{"compound": "L11 CuNi", "space_group": "R3̄m, No. 166", "system": "(112̄0) face, 6.3 Å film", "method": "DFT-PBE", "mean distance to the nearest neighbour [Å]": 2.432, "distance between the film's outermost nuclei [Å]": 5.008, "shortest distance between two atoms [Å]": 2.375}
{"compound": "Ba₂CaF₆", "space_group": "P3̄m1, No. 164", "system": "(112̄0) face, 6.3 Å film", "method": "WC", "remark": "doubtful: it includes the strain energy of another functional's geometry", "surface energy [J/m2]": 0.50}
{"compound": "Na4Sb4Se7S", "space_group": "R3m", "method": "DFT-PBEsol", "density [g/cm³]": 4.838, "mean distance to the nearest neighbour [Å]": 2.866, "lattice constant a [Å]": 8.139, "lattice constant c [Å]": 20.89, "mean distance from Na to its 6 nearest neighbours [Å]": 2.996}
{"compound": "MnNb", "system": "(010)-oriented slab, about 11 Å thick ({110} on the underlying cubic axes)", "method": "DFT-PBE", "magnetic moment [μB/atom]": 0.42}
{"compound": "NaSn2", "space_group": "Fmmm", "system": "(100) surface, 11.6 Å film", "method": "DFT-PBEsol", "work function [eV]": 3.37}
{"compound": "WMoTe4", "space_group": "P-6m2", "system": "Bi substituting for Te (next to 3 W), 1 in 16", "method": "DFT (LDA)", "remark": "doubtful: it includes the strain energy of another functional's geometry", "substitution energy [eV]": 1.54}
{"compound": "AuGe₂Ru", "space_group": "Pmn2₁, No. 31", "system": "(100) face, 7.3 Å film", "method": "PET-OMat-S (machine-learned potential)", "surface energy [J/m2]": 1.06}
{"compound": "δ-gallium(II) selenide", "system": "2D form, 1 layer", "method": "GLLB-SC", "hole mass (harmonic mean over directions) [m_e]": 2.933}